Calculated properties

Formula & Case & Method & Remark & Minimum Ga–O bond length [Å] & max. Ga-O bond distance [Å] \\
\hline
amorphous InGaZnO4 with a surface OH density of 6.9 nm⁻² & surface Ga atom (bonded to 5 O; 1.4 Å below the adsorbate-free surface's top heavy atom) beside intact adsorbed Si2Cl6, coverage 0.86 per nm² & r2SCAN+rVV10 & one small patch, and a learned potential made the glass; the surface is metastable, as it has a lower form; at best metastable, as a reacted form is lower; a bond of the surface opens & 1.80 & 2.26 \\